DFT results

| compound | symmetry | case | method | result |
|---|---|---|---|---|
| P4Te3 | R-3m | neutral vacant P site (6-fold site), 28-atom cell | PBE+D3(BJ) | mean radial displacement of the defect's first coordination shell (positive outward) -0.084 Å; largest host-atom relaxation distance 0.581 Å |
| ordered Hf0.5Zr0.5N (11-20) surface | P-6m2 | 4.7 Å film | optB88-vdW | DOS within ~0.2 eV of EF 0.658 states/eV per atom |